Computed values

According to MACE-MPA-0 (machine-learned potential), Co8Ta3Mo (No. 156) has a shear modulus (Hill average) of 77.85 GPa, a Young's modulus (Hill average) of 209.0 GPa, an elastic constant C11 of 338.6 GPa, an elastic constant C12 of 166.9 GPa, an elastic constant C13 of 162.0 GPa and an elastic constant C33 of 330.3 GPa.
According to PET-OMat-S (machine-learned potential), AlGa3Sb4 (No. 160) (+1% uniaxial strain along [0001]) has an energy relative to the unstrained cell of 0.813 meV/atom and a uniaxial stress, positive in tension of 0.871 GPa.